[r2SCAN on HSE06 geometries] diamond cubic Si, defect pair of interstitial chromium and substitutional indium (Cr_i–In_Si), charge +1, spin 2, about Cs symmetry, nucleus: In with 4 Si at 2.45 to 2.68 Å and 1 Cr at 2.61 Å, part of the defect, 2.61 Å from the atom with the most spin (remark: rough, as it's sensitive to the k-mesh; the isotropic part lacks core polarization; in a test radical the isotropic part was over 25% off the all-electron value): isotropic ¹¹⁵In hyperfine coupling a = -8.66 MHz, axial ¹¹⁵In hyperfine coupling b (A∥ = a + 2b) = -9.95 MHz
[B3LYP-D4/C-PCM] the first intermediate in the aqueous cleavage of the Si-Si bond of SiF-Si at a corner of a ten-atom cage cut from silicon and capped with H, as on a (111) face (a cluster model of silicon) by acid hydrolysis with H3O⁺, 3 further explicit waters, etchant at 1 mol/L, associative path; at this point: adduct: Si-Si distance (bond to the leaving group) = 2.450 Å, Si-O distance (new bond) = 1.885 Å, angle between the new bond and the bond to the leaving group = 85 degrees
[HSE06 ΔSCF on r2SCAN geometries] zinc-blende GaAs (F-43m), Cu on Ga's site next to Ga on As's site, charge -2, atom: Ga with 3 Ga at 2.40 Å and 1 Cu at 2.66 Å, part of the defect (remark: such values missed their lab check, which had only other elements; one k-point can split like atoms by about 0.3 eV): core-level Ga 2p binding-energy shift (relative to the perfect crystal) = -1.36 eV
[a mean-field microkinetic model on rev-vdW-DF2 (worse than guessing on published processes)] CoCp2 → NH3 thermal ALD of Co on Co(0001), doses: 10 Pa for 2 s then 100 Pa for 10 s, with 5 s purges (remark: this model missed its lab check; the model has no sink for the precursor's carbon, so any that stays limits growth; saturation is unsure, as dense layers rebuild the surface; self-limited growth, with solid C favoured): net Co growth per cycle (400 °C) = 1.6 atoms/nm²
[PBEsol on r2SCAN geometries] NbSi2 (P6222), vacancy-assisted chromium migration, Nb-site substitutional–vacancy pair, vacancy also on the Nb site (remark: not checked against measurements; an upper bound; activation energies built on it missed their lab check): migration barrier (along [010]) = 5.01 eV, upper bound on the migration barrier (in all three dimensions) = 5.13 eV, top of the highest hop in which the guest moves (above the lowest guest-vacancy pair) = 5.01 eV
[PBEsol + non-self-consistent spin-orbit coupling on rescaled r2SCAN geometries] TaC (Fm-3m), freestanding [100]-oriented nanowire, 0.76 nm in diameter,, 18 atoms per unit cell, composition Ta9C9: density of states at the Fermi level = 0.267 states/(eV atom)
[harmonic transition-state theory on r2SCAN+rVV10//rev-vdW-DF2] the reaction Ir(EtCp)(chd)* → Ir(cyclo[C(CHCH3)CHCHCHCH])(chd)* + H* on Ir(211) precovered with 7.7 NH per nm², 1.82 nm² cell, chd: 1,3-cyclohexadiene (remark: the same calculation in rev-vdW-DF2 missed its lab check on clean surfaces' barriers; may be too fast, as any rise to the separated fragments isn't counted): log10 of the reaction probability per collision from the gas (300 °C, if the layer doesn't block it) = 0.0
[r2SCAN ΔSCF on r2SCAN+rVV10 geometries] bare Al(111) slab, C atom (bonded to 2 C and O, and to Al of the surface) of intact adsorbed hexafluoroacetylacetone (enol), areal coverage of 0.91 per square nanometer (remark: its lab check passed, but had no case like this): core-level C 1s binding energy (from the Fermi level, calibrated to one measured line) = 286.18 eV
[HSE] regular Al–O bond near the Al2O3/Si(001) interface, 1.8 Å into the amorphous Al2O3 from interface 1, the upper (001) face of Si against Al2O3, total charge 0, reaction: Al-O + H2 → Al-H + H-O (remark: one path at one site in one model; not checked against measurements): energy of the initial state relative to the neutral site alone and H2 in the gas = 0.21 eV, energy of the transition state relative to the neutral site alone and H2 in the gas = 1.58 eV, energy of the final state relative to the neutral site alone and H2 in the gas = 1.02 eV
[r2SCAN+rVV10] La,F-codoped polar orthorhombic Hf0.5Zr0.5O2 (Pca2₁) with La on 3.12% of cation sites and F on 1.56% of anion sites, fully relaxed at zero stress, one Zr16Hf15LaO63F special quasirandom structure, uniform switching path that exchanges the polar and spacer layers (remark: not checked against measurements; another path to the same state is lower): switching barrier = 90.6 meV per formula unit
[ωB97M-V//ωB97X-D3(BJ)] gas-phase dissociative ionization e⁻ + LaEt2(OH) → LaEt(OH) + C2H5⁺ + 2 e⁻ (remark: not checked against measurements): thermochemical threshold energy at 0 K = 10.62 eV
[r²SCAN] hexagonal La2O3 (P-3m1), defect pair of an oxygen self-interstitial and germanium incorporated on the lanthanum sublattice (O_i–Ge_La), charge -1, C1 but nearly Cs symmetry, local vibrational mode: the 3rd highest of 5, mostly of atoms other than the defect's O (remark: the structure may be metastable in r2SCAN; the structure changed as it relaxed): share of the mode's kinetic energy (on an O 2.82 Å from the defect's O) = 0.48, share of the mode's kinetic energy (on an O 2.81 Å from the defect's O) = 0.27, share of the mode's kinetic energy (on a Ge 1.74 Å from the defect's O) = 0.15, share of the mode's kinetic energy (on an O 2.88 Å from the defect's O) = 0.02
[r2SCAN+rVV10] Ca adatom on a free-standing InSe monolayer containing a single top-layer Se vacancy, activated state for permeation through the membrane: height above the sheet's mid-plane = 1.16 Å, Bader charge of Ca = 1.38 e, Hirshfeld moment of Ca = 0.00 μB, net spin moment = 0.0 μB, shortest Ca-Se distance = 2.78 Å, shortest Ca-In distance = 2.96 Å
[LAK ΔSCF on r2SCAN geometries] orthorhombic Hf0.5Zr0.5O2 between TiN(111) electrodes with 5.6 more O per nm², added Cl atom (bonded to 6 Ti at 2.33 to 2.49 Å; 0.9 Å into the electrode from the electrode's outer plane that the polarization points towards) at Cl on N's site (0.9 Å into the electrode from the electrode's outer plane that the polarization points towards) in a stack (remark: atoms' shifts narrowly missed their lab check; one small model of the interface; the oxide has a head-to-head domain wall): core-level Cl 2p3/2 binding energy (from the Fermi level, calibrated to one measured line) = 201.81 eV
[r²SCAN] m-HfO2, defect pair of sulfur incorporated on the oxygen sublattice and calcium incorporated on the hafnium sublattice (SO–CaHf), net charge +2, at the O lattice position having 3 Hf atoms 2.04 to 2.14 Å away: Bader charge of O (one atom 1.4 Å from the defect's centre) = -1.28 e, Bader charge of O (one atom 1.6 Å from the defect's centre) = -1.25 e, Bader charge of Hf (one atom 2.7 Å from the defect's centre) = 2.58 e, Bader charge of O (one atom 2.8 Å from the defect's centre) = -1.35 e, Bader charge of O (one atom 3.0 Å from the defect's centre) = -1.34 e, Bader charge of O (one atom 3.1 Å from the defect's centre) = -1.35 e
[rev-vdW-DF2] surface reaction CH3OH_ads → CH3O_ads + H_ads on Ru(0001) with 5.9 × 10¹⁴ cm⁻² of preadsorbed Cl, 1.02 nm² of surface per periodic cell (remark: this method missed its lab check on clean surfaces' barriers): activation barrier from the adsorbed reactant = 0.97 eV, reverse activation barrier from the separately adsorbed products = 0.92 eV, energy of the transition state less that on the clean surface, both relative to the gas = 0.09 eV
[HSE] O vacancy with added H and NH2 near the interface of SiO2 on Si(001) (model 2), Si side of interface 1, d = 0.8 Å (remark: one site in one model; a lower structure may be missing; not checked against measurements): binding energy (positive if bound) relative to a free H atom and a free NH2 radical (charge 0 before and after) = 4.45 eV, binding energy (positive if bound) relative to a free H atom and a free NH2 radical (Fermi level at the VBM of Si) = 4.90 eV, binding energy (positive if bound) relative to a free H atom and a free NH2 radical (Fermi level at mid-gap of Si) = 4.45 eV, binding energy (positive if bound) relative to a free H atom and a free NH2 radical (Fermi level at the CBM of Si) = 4.45 eV
[r2SCAN + T-matrix and Boltzmann transport] wurtzite AlN (P63mc), interstitial phosphorus (P_i), defects of charge +5 at 1×10²⁰ cm⁻³, no scattering by free electrons or holes, mean over crystal directions (remark: this method missed its lab check on dopants that give free carriers; the defect's scattering is probably a little low; its structure depends on the supercell's size): reduction of the lattice thermal conductivity at 300 K = 62 %, added thermal resistivity at 300 K = 4.7 m K/kW
[DD-PBE0 on HSE06 geometries] alpha-Al2O3, defect pair of yttrium incorporated on the aluminum sublattice and calcium incorporated on the aluminum sublattice (YAl–CaAl), charge 0, spin 1/2, about C1 symmetry, nucleus: O with 4 Al at 1.85 to 1.99 Å, 2.54 Å from the atom with the most spin: isotropic ¹⁷O hyperfine coupling a = -7.79 MHz, axial ¹⁷O hyperfine coupling b (A∥ = a + 2b) = -8.16 MHz, quadrupole coupling eQVzz/h of ¹⁷O = 1.93 MHz, net spin on the atom (in its Voronoi cell) = 0.043 electrons
[PBEsol on HSE06 geometries] 4H-SiC (P63mc), Al on Si's site next to O on C's site, 4H polytype, charge 0, spin 1/2, on the hexagonal site of C and the quasi-cubic site of Si, about C1 symmetry, nucleus: Si with 4 C at 1.87 to 1.89 Å, 2.9 Å from the atom with the most spin, the 3rd highest in isotropic coupling's size of 3 such: net spin on the atom (in its Voronoi cell) = 0.030 electrons
[LC-ωPBE-D3(BJ)/SMD//B3LYP-D4] aqueous SiF3-CH2Si(OH)3 + H2O reaction (Si–C cleavage, cluster model of SiC or SiCO), associative pathway in pure water, 3 extra explicit H2O (remark: this method missed its lab check): Gibbs energy of the reactant complex relative to the separated reactants (25 °C) = 8.8 kJ/mol, Gibbs energy of the intermediate relative to the separated reactants (adduct, 25 °C) = 19.6 kJ/mol, Gibbs energy of the second transition state relative to the separated reactants (Si-C breaks and 2 H transfers, 25 °C) = 154.4 kJ/mol, Gibbs energy of the product complex relative to the separated reactants (25 °C) = -66.8 kJ/mol
[HISS] an O vacancy with 2 N in place of 2 O beside it near the interface of Al2SiO5 on GaN(0001), 0.8 Å into the amorphous Al2SiO5 from interface 1, the Ga face, (0001), of GaN against Al2SiO5 (remark: one site in one model; includes a wider rearrangement of the stack; its depth differs with its charge; the same calculation in HSE06 missed its lab check): transition level above valence band of GaN (0/-1) = 3.22 eV, transition level above valence band of GaN (-1/-2) = 3.48 eV
[r2SCAN+rVV10] a-InGaZnO4 surface at a coverage of 6.9 OH/nm², band of the Ga-O stretch of OH bonded to Ga (the higher in wavenumber of 2 such; one mode per cell) at the reacting site before the step O-H* + AlMe3 → O-AlMe2* + CH4, cell covering 1.2 square nanometres (remark: not checked against measurements; one small patch, and a learned potential made the glass): infrared intensity (per cell, field normal to the surface) = 25 km/mol
[BEEF-vdW on rev-vdW-DF2 geometries] bare Pt(111), ordered monolayer of the carboxylic acid C8H8O2 (R-COOH → RCOO* + ½ H2, R = benzyl), 4.28 molecules per nm², 2 per cell (remark: not checked against measurements): reaction energy per molecule (from the uncoated surface and the gas, negative if favourable) = 0.03 eV, work function of the uncoated surface = 5.92 eV